Computed values

1. individual Cu ad-atom on Cu(100) whose topmost layer has one in four atoms replaced by Mn: transition-state theory on RPBE with PBEsol's prefactor (remark: not checked against measurements; the added element's arrangement is assumed; the prefactor is assumed, and may be tenfold off) atomic exchange rate per path, adatom with surface atom, at 25 °C 0.11 s⁻¹, atomic exchange rate per path, adatom with surface atom, at 100 °C 58 s⁻¹, atomic exchange rate per path, adatom with surface atom, at 250 °C 73000 s⁻¹, atomic exchange rate per path, adatom with surface atom, at 400 °C 3.9e+06 s⁻¹
2. a single Cu adatom on W(110) with Ge in a quarter of its top layer: transition-state theory on r2SCAN+rVV10 (remark: not checked against measurements; the added element's arrangement is assumed; the prefactor is assumed, and may be tenfold off) atomic exchange rate per path, adatom with surface atom, at 25 °C 190000 s⁻¹, atomic exchange rate per path, adatom with surface atom, at 100 °C 4.8e+06 s⁻¹, atomic exchange rate per path, adatom with surface atom, at 250 °C 1.9e+08 s⁻¹, atomic exchange rate per path, adatom with surface atom, at 400 °C 1.5e+09 s⁻¹